First-principles data

ωB97X-D3(BJ) predicts that the gas-phase association complex of MoCl5 and cyclo-(OSiH2OSiH2OSiH2OSiH2) preceding formation of Mo(OSiH2OSiH2OSiH2OSiH2Cl)Cl4 (doublet; second reactant: a molecular model of a siloxane ring of four Si; surface modeled: silica) has a distance between the Si and Cl atoms that become bonded in the reaction of 3.22 Å and a Mayer bond order of the Si–Cl bond formed in the reaction of 0.07.

PBE0-D3(BJ) gives gaseous SiCl2 a Si-Cl bond distance of 2.08 Å.

B3LYP-D4/C-PCM gives the first transition state in the aqueous cleavage of the Si-Cl bond of Si(SiH3)3-Cl (a cluster model of silicon after a halogen's etch) by acid hydrolysis with H3O⁺ (3 further explicit waters, etchant at 1 mol/L, associative path; at this point: Si-O forms) a Si–Cl(leaving group) distance of 2.238 Å, an imaginary frequency magnitude of 54 cm-1, an incipient Si–O bond length of 2.451 Å and an attack angle relative to the bond to the leaving group of 177 deg.

ωB97X-D3(BJ) predicts that the TS of the ligand exchange WOCl4(g) + SiH2Cl2(g) → WH(O)Cl3(g) + SiHCl3(g) (singlet path) has a d(Si–Cl) of the forming bond of 2.30 Å and a forming-bond Si-Cl Mayer BO of 0.72.

ωB97X-D3(BJ) gives the post-reaction complex for the gas-phase ligand metathesis InCl3 + Si2H6 → InHCl2 + SiH3SiH2Cl (singlet) a distance between the Si and Cl atoms that become bonded in the reaction of 2.13 Å and a Mayer bond order of the Si–Cl bond formed in the reaction of 0.91.

ωB97X-D3(BJ) gives the TS of the ligand exchange AlCl3(g) + Si2H6(g) → AlHCl2(g) + SiH3SiH2Cl(g) (singlet path) a d(Si–Cl) of the forming bond of 2.40 Å and a forming-bond Si-Cl Mayer BO of 0.56.

ωB97X-D3(BJ) gives the transition state for SiCl(CH3)3 + SiH(NH2)3 → SiH(CH3)3 + SiCl(NH2)3 in the gas phase (singlet path; second reactant: a molecular model of a hydride on nitride; surface modeled: silicon nitride) a length of the breaking Si–Cl bond of 2.53 Å, a Mayer bond order (MBO) of the Si–Cl bond being broken of 0.48, a length of the breaking Si–H bond of 1.56 Å, a Mayer bond order (MBO) of the Si–H bond being broken of 0.51, a d(Si–H) of the forming bond of 1.65 Å and a forming-bond Si-H Mayer BO of 0.42.

ωB97X-D3(BJ) predicts that the product complex of the gas-phase reaction HfCpCl3 + Si(NH2)4 → Hf(NH2)CpCl2 + SiCl(NH2)3 (singlet; second reactant: a molecular model of an amino group; surface modeled: silicon nitride) has a distance between the Si and Cl atoms that become bonded in the reaction of 2.23 Å and a Mayer bond order of the Si–Cl bond formed in the reaction of 0.90.

ωB97X-D3(BJ) gives gaseous SiCl(NMe2)⁺ (doublet, cation of: chloro(dimethylamido)silicon) a r(Si-Cl) of 1.978 Å, a r(Si-N) of 1.640 Å and an angle subtended at Si by Cl and N of 122 deg.

B3LYP-D4/C-PCM predicts that the first transition state in the aqueous cleavage of the Si-Cl bond of SiCl3-Cl by OH⁻ (3 further explicit waters, etchant at 1 mol/L, associative path; at this point: Si-O forms and H transfer) has a Si–Cl(leaving group) distance of 2.092 Å, an imaginary frequency magnitude of 114 cm-1, an incipient Si–O bond length of 2.623 Å and an attack angle relative to the bond to the leaving group of 178 deg.

ωB97X-D3(BJ) gives the transition state of the gas-phase oxidative addition IrCp(CO) + SiH2Cl2 → Ir(SiH2Cl)CpCl(CO) (triplet path) a length of the breaking Si–Cl bond of 2.77 Å, a Mayer bond order (MBO) of the Si–Cl bond being broken of 0.27, a d(Ir–Si) of the forming bond of 2.34 Å, a forming-bond Ir-Si Mayer BO of 0.85, a d(Ir–Cl) of the forming bond of 2.70 Å and a forming-bond Ir-Cl Mayer BO of 0.48.

ωB97X-D3(BJ) gives the TS of the ligand exchange BCl3(g) + SiH2Cl2(g) → BHCl2(g) + SiHCl3(g) (singlet path) a d(Si–Cl) of the forming bond of 2.39 Å and a forming-bond Si-Cl Mayer BO of 0.55.

ωB97X-D3(BJ) gives the gas-phase silyl-transfer TS leading from the reactants ZrCl4 and Si2H6 to the products Zr(SiH3)Cl3 and SiH3Cl (singlet path) a d(Si–Cl) of the forming bond of 2.20 Å and a forming-bond Si-Cl Mayer BO of 0.81.

ωB97X-D3(BJ) predicts that the transition state of the gas-phase oxidative addition Mo(CO)5 + SiH2Cl2 → Mo(SiH2Cl)Cl(CO)5 (singlet path) has a length of the breaking Si–Cl bond of 2.19 Å, a Mayer bond order (MBO) of the Si–Cl bond being broken of 0.82, a d(Mo–Si) of the forming bond of 2.93 Å, a forming-bond Mo-Si Mayer BO of 0.31, a d(Mo–Cl) of the forming bond of 2.55 Å and a forming-bond Mo-Cl Mayer BO of 0.46.

ωB97X-D3(BJ) gives the precursor complex for the gas-phase SiH2Cl2 + SiH2 → SiH2ClSiH2Cl insertion (singlet) a r_Si–Cl (bond cleaved in the reaction) of 2.06 Å, a MBO(Si–Cl) for the bond broken during the reaction of 1.16, a silicon–silicon distance for the bond formed by the reaction of 2.39 Å, a MBO(Si–Si) for the bond made in the reaction of 0.68, a distance between the Si and Cl atoms that become bonded in the reaction of 3.71 Å and a Mayer bond order of the Si–Cl bond formed in the reaction of 0.03.

ωB97X-D3(BJ) predicts that the TS of the ligand exchange HfCl4(g) + SiH2Cl2(g) → HfHCl3(g) + SiHCl3(g) (singlet path, step 2 of 2) has a distance between the Si and Cl atoms that become bonded in the reaction of 2.05 Å and a Mayer bond order of the Si–Cl bond formed in the reaction of 1.11.

ωB97X-D3(BJ) predicts that the transition state of the gas-phase reaction SiCl(CH3)3 + Si(OH)(OSiH3)3 → Si(OH)(CH3)3 + SiCl(OSiH3)3 (singlet path; second reactant: a molecular model of a lone silanol; surface modeled: silica) has a length of the breaking Si–Cl bond of 2.33 Å, a Mayer bond order (MBO) of the Si–Cl bond being broken of 0.69, a length of the breaking Si–O bond of 1.70 Å, a Mayer bond order (MBO) of the Si–O bond being broken of 0.96, a d(Si–O) of the forming bond of 2.01 Å and a forming-bond Si-O Mayer BO of 0.50.

ωB97X-D3(BJ) gives gaseous SiCl2(SMe2) (name: dichloro(dimethyl sulfide)silicon) a center-to-ligand Si-Cl separation of 2.129 Å, a r(Si-S) of 2.412 Å, a Cl-Si-Cl bond angle of 100 deg, a smallest Cl–Si–S bond angle of 89 deg and a maximum bond angle θ(Cl-Si-S) of 93 deg.

ωB97X-D3(BJ) predicts that the gas-phase silyl-transfer TS leading from the reactants YCl3 and Si2H6 to the products Y(SiH3)Cl2 and SiH3Cl (singlet path) has a d(Si–Cl) of the forming bond of 2.22 Å and a forming-bond Si-Cl Mayer BO of 0.77.

ωB97X-D3(BJ) predicts that the TS of the ligand exchange SiHCl3(g) + SiH(CH3)3(g) → SiH2Cl2(g) + SiCl(CH3)3(g) (singlet path) has a length of the breaking Si–Cl bond of 2.35 Å, a Mayer bond order (MBO) of the Si–Cl bond being broken of 0.67, a length of the breaking Si–H bond of 1.75 Å, a Mayer bond order (MBO) of the Si–H bond being broken of 0.33, a d(Si–H) of the forming bond of 1.54 Å and a forming-bond Si-H Mayer BO of 0.60.

ωB97X-D3(BJ) gives the reaction Rh(acac) + SiH2Cl2 → Rh(SiH2Cl)(acac)Cl in the gas phase (acac: acetylacetonate) a Si–Cl bond length (reacting bond, second reactant) of 2.04 Å, a MBO(Si–Cl) for the reacting bond in the second reactant of 1.18 and a Hirshfeld atomic charge q(Si) in the second reactant of 0.35 e.

ωB97X-D3(BJ) gives the gas-phase protonolysis TS for SiCl4 + HI → SiCl3I + HCl (singlet path) a length of the breaking Si–Cl bond of 2.31 Å, a Mayer bond order (MBO) of the Si–Cl bond being broken of 0.70, a length of the breaking H–I bond of 2.01 Å, a Mayer bond order (MBO) of the H–I bond being broken of 0.35, a d(Si–I) of the forming bond of 2.73 Å and a forming-bond Si-I Mayer BO of 0.73.

B3LYP-D4/C-PCM gives the first transition state in the aqueous cleavage of the Si-Cl bond of Si(OH)3-Cl by acid hydrolysis with H3O⁺ (3 further explicit waters, etchant at 1 mol/L, associative path; at this point: Si-O forms) a Si–Cl(leaving group) distance of 2.135 Å, an imaginary frequency magnitude of 166 cm-1, an incipient Si–O bond length of 2.287 Å and an attack angle relative to the bond to the leaving group of 178 deg.

ωB97X-D3(BJ) gives gaseous SiCl(OH)3⁺ (doublet, cation of: chlorotrihydroxysilane) a r(Si-Cl) of 2.114 Å, a distance from the Si centre to the nearest ligand O atom of 1.577 Å, a maximum Si–O distance (central atom to ligand) of 1.665 Å, a smallest Cl–Si–O bond angle of 79 deg, a maximum bond angle θ(Cl-Si-O) of 115 deg and a minimum O-Si-O angle of 114 deg.

ωB97X-D3(BJ) gives gaseous SiCl(NMe2)2⁺ (singlet, cation of: chlorobis(dimethylamido)silicon) a r(Si-Cl) of 1.977 Å, a center-to-ligand Si-N separation of 1.645 Å, an angle subtended at Si by Cl and N of 118 deg and a N-Si-N bond angle of 125 deg.

ωB97X-D3(BJ) predicts that the metathesis reaction SiF4 + AlCl3 → SiClF3 + AlCl2F in the gas phase has a length of the newly formed Si–Cl bond in the first product of 2.00 Å, a Si-Cl Mayer BO (bond formed, product 1) of 1.28, a Hirshfeld charge of Si in the first product of 0.59 e, a length of the new aluminum–fluorine bond in the second reaction product of 1.64 Å, a Mayer bond order of the second product's new aluminum–fluorine bond of 1.15 and a Hirshfeld charge at the Al center of the second product of 0.64 e.

ωB97X-D3(BJ) predicts that the transition state of the gas-phase oxidative addition Ru(CO)4 + SiH2Cl2 → Ru(SiH2Cl)Cl(CO)4 (singlet path) has a length of the breaking Si–Cl bond of 2.23 Å, a Mayer bond order (MBO) of the Si–Cl bond being broken of 0.74, a d(Ru–Si) of the forming bond of 2.63 Å, a forming-bond Ru-Si Mayer BO of 0.48, a d(Ru–Cl) of the forming bond of 2.46 Å and a forming-bond Ru-Cl Mayer BO of 0.57.

ωB97X-D3(BJ) gives the transition state of the gas-phase reaction HfCp2Cl2 + SiH(OSiH3)3 → HfHCp2Cl + SiCl(OSiH3)3 (singlet path; second reactant: a molecular model of a hydride; surface modeled: silica) a d(Si–Cl) of the forming bond of 2.07 Å and a forming-bond Si-Cl Mayer BO of 1.03.

ωB97X-D3(BJ) gives an intermediate of the gas-phase reaction SiCl(CH3)3 + Si(CH3)(OSiH3)3 → Si(CH3)4 + SiCl(OSiH3)3 (singlet, whose only reacting bonds are the old Si-C and the new Si-C; second reactant: a molecular model of a methyl; surface modeled: a low-k organosilicate) a distance between the Si and Cl atoms that become bonded in the reaction of 3.17 Å and a Mayer bond order of the Si–Cl bond formed in the reaction of 0.13.

ωB97X-D3(BJ) predicts that the transition state (TS) of the reaction SiCl(CH3)3(g) + Si(NH2)(OSiH3)3(g) → Si(CH3)3(NHSi(OSiH3)3)(g) + HCl(g) (singlet path, step 1 of 2; second reactant: a molecular model of an amino group on oxide; surface modeled: silicon oxynitride) has a r_Si–Cl (bond cleaved in the reaction) of 2.44 Å, a MBO(Si–Cl) for the bond broken during the reaction of 0.60, a r_H–N (bond cleaved in the reaction) of 1.02 Å, a MBO(H–N) for the bond broken during the reaction of 0.89, a distance between the Si and N atoms that become bonded in the reaction of 2.02 Å and a Mayer bond order of the Si–N bond formed in the reaction of 0.65.

ωB97X-D3(BJ) gives the TS for the gas-phase reaction of SiCl(CH3)3 with cyclo[CH2SiH2CH2SiH2] to give Si(CH3)3(CH2SiH2CH2SiH2Cl) (singlet path; second reactant: a molecular model of a carbosilane ring of two Si; surface modeled: a low-k organosilicate) (remark: another of the model's groups binds in the highest saddle, which may lie too low) a d(Si–Cl) of the forming bond of 2.85 Å and a forming-bond Si-Cl Mayer BO of 0.19.

ωB97X-D3(BJ) predicts that the transition state of the gas-phase reaction SiCl(CH3)3 + Si(NH2)(OSiH3)3 → Si(CH3)3(NH2) + SiCl(OSiH3)3 (singlet path, step 1 of 2; second reactant: a molecular model of an amino group on oxide; surface modeled: silicon oxynitride) has a r_Si–Cl (bond cleaved in the reaction) of 2.43 Å, a MBO(Si–Cl) for the bond broken during the reaction of 0.61, a r_Si–N (bond cleaved in the reaction) of 1.78 Å, a MBO(Si–N) for the bond broken during the reaction of 0.98, a distance between the Si and N atoms that become bonded in the reaction of 2.02 Å and a Mayer bond order of the Si–N bond formed in the reaction of 0.65.